At the r2SCAN level, the Sr-Mg-Al compound SrMgAl$_4$ in P6/mmm, #191 shows a K$_0$ of 48 GPa. According to r2SCAN + spin-orbit coupling, TiVWMn in F-43m has a Ti orbital moment for magnetization along the a axis of -0.007 μB, a V orbital moment for magnetization along the a axis of -0.043 μB, a W orbital moment for magnetization along the a axis of -0.028 μB and a Mn orbital moment for magnetization along the a axis of 0.007 μB. At the r2SCAN level, chromium molybdenum nitride (CrMoN$_2$) in P6$_3$/mmc, #194 shows a rigidity modulus of 165 GPa, a Young's modulus of 413 GPa, a transverse contraction ratio of 0.25, a theoretical density of 7.67 g/cm3, a B of 272 GPa and a universal anisotropy index A^U of 0.37. At the HSE06 level, C$_{30}$H$_{28}$Cl$_2$N$_4$O$_2$Pt in P$\bar{1}$, #2 shows a theoretical electronic band gap of 3.58 eV. At the r2SCAN level, the Ca-Ag-Al compound CaAg$_3$Al$_5$ in Cmcm, #63 shows a formation energy of -0.13 eV/atom. At the r2SCAN+U level, CaLaBiFeO6 in Pc shows a net magnetization of 0.35 T and a spin polarization of the density of states at the Fermi level of -18 %. According to r2SCAN+rVV10, C$_6$H$_{16}$CoN$_{10}$O$_8$ in P$\bar{1}$, #2 has a minimum O–H interatomic distance of 0.98 Å, a minimum N–H interatomic distance of 1.02 Å, a minimum C–H interatomic distance of 1.09 Å, a minimum C–O interatomic distance of 1.25 Å, a shortest N–N distance of 1.28 Å and a minimum C–N interatomic distance of 1.33 Å. According to r2SCAN shifted to the HSE06 gap, GdCmV$_2$O$_8$ in I$\bar{4}$m2, #119 has a real part of the refractive index at 589 nm with the electric field perpendicular to c of 2.04 and a refractive index n in the crystallographic c direction at λ = 589 nm of 2.20.